Simulation summary

At the PBEsol level, tetragonal Au₂NaCl₃ in I4/mmm shows a formation energy per atom of -0.49 eV per atom.